Calculated properties

Task: estimate the r2SCAN+U shifted to the HSE06 gap result for PaZrMoO6 (P-31c).
Answer: photon energy hν at the 1 per micron onset of direct absorption 3.17 eV, computed onset–gap separation (E_onset − E_gap) 0.20 eV, photon energy hν at the 10 per micron onset of direct absorption 3.67 eV, coefficient of direct absorption for 589 nm light 0.00 per μm and theoretical maximum power conversion efficiency of a 0.5 μm thick solar cell from direct absorption 3.2 %

Q: What does r2SCAN shifted to the HSE06 gap with spin–orbit coupling give for Tl2BaP4O12 (I-4)?
A: The photon energy hν at the 1 per micron onset of direct absorption is 5.51 eV, the computed onset–gap separation (E_onset − E_gap) is 0.27 eV, the photon energy hν at the 10 per micron onset of direct absorption is 5.56 eV, the coefficient of direct absorption for 589 nm light is 0.00 per μm and the theoretical maximum power conversion efficiency of a 0.5 μm thick solar cell from direct absorption is 0.0 %.

Task: estimate the r2SCAN+rVV10 shifted to the HSE06 gap result for NH4(HF)3F (R3c).
Answer: photon energy hν at the 1 per micron onset of direct absorption 9.99 eV, computed onset–gap separation (E_onset − E_gap) 0.15 eV, photon energy hν at the 10 per micron onset of direct absorption 10.56 eV, coefficient of direct absorption for 589 nm light 0.00 per μm and theoretical maximum power conversion efficiency of a 0.5 μm thick solar cell from direct absorption 0.0 %

Q: What does r2SCAN+rVV10 shifted to the HSE06 gap give for RbTlAgCl3 (P2_1/m)?
A: The photon energy hν at the 1 per micron onset of direct absorption is 3.82 eV, the computed onset–gap separation (E_onset − E_gap) is 0.31 eV, the photon energy hν at the 10 per micron onset of direct absorption is 4.81 eV, the coefficient of direct absorption for 589 nm light is 0.00 per μm and the theoretical maximum power conversion efficiency of a 0.5 μm thick solar cell from direct absorption is 0.3 %.

Q: What does r2SCAN+U+rVV10 shifted to the HSE06 gap give for RbBa2CrCl8 (P-1)?
A: The photon energy hν at the 1 per micron onset of direct absorption is 3.52 eV, the computed onset–gap separation (E_onset − E_gap) is 0.06 eV, the photon energy hν at the 10 per micron onset of direct absorption is 4.51 eV, the coefficient of direct absorption for 589 nm light is 0.00 per μm and the theoretical maximum power conversion efficiency of a 0.5 μm thick solar cell from direct absorption is 0.9 %.

Task: estimate the r2SCAN+rVV10 shifted to the HSE06 gap result for RbGdSe2 (R-3m).
Answer: photon energy hν at the 1 per micron onset of direct absorption 3.10 eV, computed onset–gap separation (E_onset − E_gap) 0.36 eV, photon energy hν at the 10 per micron onset of direct absorption 3.44 eV, coefficient of direct absorption for 589 nm light 0.00 per μm and theoretical maximum power conversion efficiency of a 0.5 μm thick solar cell from direct absorption 3.9 %

Task: estimate the r2SCAN+rVV10 shifted to the HSE06 gap result for YBr2F (P6_3/mmc).
Answer: photon energy hν at the 1 per micron onset of direct absorption 5.11 eV, computed onset–gap separation (E_onset − E_gap) 0.16 eV, photon energy hν at the 10 per micron onset of direct absorption 6.12 eV, coefficient of direct absorption for 589 nm light 0.00 per μm and theoretical maximum power conversion efficiency of a 0.5 μm thick solar cell from direct absorption 0.0 %

Q: What does r2SCAN+rVV10 shifted to the HSE06 gap give for K3Mg2Cl6F (I4/mmm)?
A: The photon energy hν at the 1 per micron onset of direct absorption is 6.74 eV, the computed onset–gap separation (E_onset − E_gap) is 0.21 eV, the photon energy hν at the 10 per micron onset of direct absorption is 7.48 eV, the coefficient of direct absorption for 589 nm light is 0.00 per μm and the theoretical maximum power conversion efficiency of a 0.5 μm thick solar cell from direct absorption is 0.0 %.

Task: estimate the r2SCAN+rVV10 shifted to the HSE06 gap result for C13H13N3OS (P2_1).
Answer: photon energy hν at the 1 per micron onset of direct absorption 2.93 eV, computed onset–gap separation (E_onset − E_gap) 0.00 eV, photon energy hν at the 10 per micron onset of direct absorption 2.99 eV, coefficient of direct absorption for 589 nm light 0.00 per μm and theoretical maximum power conversion efficiency of a 0.5 μm thick solar cell from direct absorption 5.1 %

Q: What does r2SCAN shifted to the HSE06 gap give for Ba3Gd4O9 (R3)?
A: The photon energy hν at the 1 per micron onset of direct absorption is 4.75 eV, the computed onset–gap separation (E_onset − E_gap) is 0.17 eV, the photon energy hν at the 10 per micron onset of direct absorption is 4.96 eV, the coefficient of direct absorption for 589 nm light is 0.00 per μm and the theoretical maximum power conversion efficiency of a 0.5 μm thick solar cell from direct absorption is 0.0 %.

Task: estimate the r2SCAN shifted to the HSE06 gap result for CuMg(SeO4)2 (P2_1/c).
Answer: photon energy hν at the 1 per micron onset of direct absorption 4.29 eV, computed onset–gap separation (E_onset − E_gap) 0.08 eV, photon energy hν at the 10 per micron onset of direct absorption 4.41 eV, coefficient of direct absorption for 589 nm light 0.00 per μm and theoretical maximum power conversion efficiency of a 0.5 μm thick solar cell from direct absorption 0.0 %

Task: estimate the r2SCAN shifted to the HSE06 gap result for LiCu2BP2O8(OH)2 (P2_12_12_1).
Answer: photon energy hν at the 1 per micron onset of direct absorption 4.15 eV, computed onset–gap separation (E_onset − E_gap) 0.07 eV, photon energy hν at the 10 per micron onset of direct absorption 4.16 eV, coefficient of direct absorption for 589 nm light 0.00 per μm and theoretical maximum power conversion efficiency of a 0.5 μm thick solar cell from direct absorption 0.0 %

Task: estimate the r2SCAN shifted to the HSE06 gap result for CuP2O6 (C2/c).
Answer: photon energy hν at the 1 per micron onset of direct absorption 4.62 eV, computed onset–gap separation (E_onset − E_gap) 0.01 eV, photon energy hν at the 10 per micron onset of direct absorption 5.22 eV, coefficient of direct absorption for 589 nm light 0.00 per μm and theoretical maximum power conversion efficiency of a 0.5 μm thick solar cell from direct absorption 0.0 %

Q: What does r2SCAN+rVV10 shifted to the HSE06 gap give for C6H16Cl4N4Pt (P2_1/c)?
A: The photon energy hν at the 1 per micron onset of direct absorption is 3.78 eV, the computed onset–gap separation (E_onset − E_gap) is 0.64 eV, the photon energy hν at the 10 per micron onset of direct absorption is 4.56 eV, the coefficient of direct absorption for 589 nm light is 0.00 per μm and the theoretical maximum power conversion efficiency of a 0.5 μm thick solar cell from direct absorption is 0.9 %.

Q: What does r2SCAN shifted to the HSE06 gap give for NaAtO3 (Pnma)?
A: The photon energy hν at the 1 per micron onset of direct absorption is 5.01 eV, the computed onset–gap separation (E_onset − E_gap) is 0.22 eV, the photon energy hν at the 10 per micron onset of direct absorption is 5.10 eV, the coefficient of direct absorption for 589 nm light is 0.00 per μm and the theoretical maximum power conversion efficiency of a 0.5 μm thick solar cell from direct absorption is 0.0 %.

Q: What does r2SCAN+rVV10 shifted to the HSE06 gap give for NaTlPu2Cl8 (P2/m)?
A: The photon energy hν at the 1 per micron onset of direct absorption is 4.69 eV, the computed onset–gap separation (E_onset − E_gap) is 1.32 eV, the photon energy hν at the 10 per micron onset of direct absorption is 5.89 eV, the coefficient of direct absorption for 589 nm light is 0.00 per μm and the theoretical maximum power conversion efficiency of a 0.5 μm thick solar cell from direct absorption is 0.2 %.

Q: What does r2SCAN+rVV10 shifted to the HSE06 gap give for Pb6WO6(BO3)2 (Cmcm)?
A: The photon energy hν at the 1 per micron onset of direct absorption is 3.77 eV, the computed onset–gap separation (E_onset − E_gap) is 0.57 eV, the photon energy hν at the 10 per micron onset of direct absorption is 4.44 eV, the coefficient of direct absorption for 589 nm light is 0.00 per μm and the theoretical maximum power conversion efficiency of a 0.5 μm thick solar cell from direct absorption is 0.4 %.

Task: estimate the r2SCAN+U shifted to the HSE06 gap result for C-type VP3O9.
Answer: photon energy hν at the 1 per micron onset of direct absorption 3.51 eV, computed onset–gap separation (E_onset − E_gap) 0.18 eV, photon energy hν at the 10 per micron onset of direct absorption 5.74 eV, coefficient of direct absorption for 589 nm light 0.00 per μm and theoretical maximum power conversion efficiency of a 0.5 μm thick solar cell from direct absorption 0.9 %

Task: estimate the r2SCAN+U shifted to the HSE06 gap result for Mg14ZnVO16 (P4/mmm).
Answer: photon energy hν at the 1 per micron onset of direct absorption 5.12 eV, computed onset–gap separation (E_onset − E_gap) 2.23 eV, photon energy hν at the 10 per micron onset of direct absorption 5.19 eV, coefficient of direct absorption for 589 nm light 0.00 per μm and theoretical maximum power conversion efficiency of a 0.5 μm thick solar cell from direct absorption 0.2 %

Task: estimate the r2SCAN+rVV10 shifted to the HSE06 gap result for C19H15NO5 (P-1).
Answer: photon energy hν at the 1 per micron onset of direct absorption 4.04 eV, computed onset–gap separation (E_onset − E_gap) 0.00 eV, photon energy hν at the 10 per micron onset of direct absorption 4.04 eV, coefficient of direct absorption for 589 nm light 0.00 per μm and theoretical maximum power conversion efficiency of a 0.5 μm thick solar cell from direct absorption 0.0 %

Q: What does r2SCAN shifted to the HSE06 gap give for tetragonal perovskite SrZrO3?
A: The photon energy hν at the 1 per micron onset of direct absorption is 5.42 eV, the computed onset–gap separation (E_onset − E_gap) is 0.19 eV, the photon energy hν at the 10 per micron onset of direct absorption is 5.75 eV, the coefficient of direct absorption for 589 nm light is 0.00 per μm and the theoretical maximum power conversion efficiency of a 0.5 μm thick solar cell from direct absorption is 0.0 %.

Task: estimate the r2SCAN shifted to the HSE06 gap result for EuYSi4N7 (P6_3mc).
Answer: photon energy hν at the 1 per micron onset of direct absorption 2.91 eV, computed onset–gap separation (E_onset − E_gap) 0.13 eV, photon energy hν at the 10 per micron onset of direct absorption 4.29 eV, coefficient of direct absorption for 589 nm light 0.00 per μm and theoretical maximum power conversion efficiency of a 0.5 μm thick solar cell from direct absorption 5.4 %

Task: estimate the r2SCAN+rVV10 shifted to the HSE06 gap result for C10H10Cl6CoN2 (P-1).
Answer: photon energy hν at the 1 per micron onset of direct absorption 3.49 eV, computed onset–gap separation (E_onset − E_gap) 0.06 eV, photon energy hν at the 10 per micron onset of direct absorption 5.39 eV, coefficient of direct absorption for 589 nm light 0.00 per μm and theoretical maximum power conversion efficiency of a 0.5 μm thick solar cell from direct absorption 0.8 %

Q: What does r2SCAN+U shifted to the HSE06 gap give for NiSn2F6 (C2/c)?
A: The photon energy hν at the 1 per micron onset of direct absorption is 4.43 eV, the computed onset–gap separation (E_onset − E_gap) is 0.10 eV, the photon energy hν at the 10 per micron onset of direct absorption is 4.70 eV, the coefficient of direct absorption for 589 nm light is 0.00 per μm and the theoretical maximum power conversion efficiency of a 0.5 μm thick solar cell from direct absorption is 0.0 %.